Calculated properties

## cubic iridium (Fm-3m, #225), ledge along [010] on the (100)-oriented surface, no reconstruction, monolayer-high, from the (501) vicinal surface with 9.6 Å wide terraces
r2SCAN+rVV10 on rescaled PBEsol geometries results
remark: this method missed its lab check
formation energy per step-edge period: 506 meV
step formation energy β per unit length: 131.6 meV/Å